Computed values

bilayer of GaSe-type Ga2SSe (Se-Ga-Ga-S from the bottom) on GaSe-type Ga2SSe (S-Ga-Ga-Se from the bottom) sliding from AbbA BaaB to AbbA CbbC stacking, sites lettered from the bottom, anions in capitals by r2SCAN+rVV10 (remark: not checked against measurements; the shear stress is rough) => peak interlayer shear stress (out of AbbA BaaB stacking) 254 MPa
amorphous indium zinc oxide with an atomic In:Zn ratio of 5:1, O atom (bonded to 4 In at 2.05 to 2.47 Å) (the higher in coupling of 2 such), defect-free, quenched sample 7 by r2SCAN with semicore states (remark: such values missed their lab check; a learned potential made the glass) => electric quadrupole coupling constant C_Q of the O-17 nucleus -3.27 MHz
reactant complex (RC) of the protolysis Rh(NH2)Cl2(g) + NH3(g) → Rh(NH2)2Cl(g) + HCl(g), triplet by PBE0-D3(BJ)//ωB97X-D3(BJ) (remark: not checked against measurements) => ΔH_298 with respect to the isolated reactants -155.5 kJ/mol
sphalerite-type CdTe, H–vacancy defect pair (H_i–V_Cd), charge +1, atom: Cd with 3 Te at 2.75 to 2.77 Å, 5.1 Å from the defect by DFT (r2SCAN) => net Bader charge on Cd in the ground state 0.57 e, Cd Bader charge variation ΔQ with respect to the perfect lattice -0.03 e